Computed values

At the GGA-PBEsol level, substitutional Cl–V_Ir pair diffusion along the Σ3 (112)[1$\bar{1}$0] symmetric tilt grain boundary in CsCl-type IrAl (remark: not checked against measurements; a path might leave an antisite behind; a lower path may exist) shows an E$_m$ along [11$\bar{1}$] of 5.55 eV, a migration barrier along the easiest direction, referenced to bulk of 0.25 eV and a migration barrier in the easiest direction minus the bulk's, plus the segregation energy of -1.25 eV.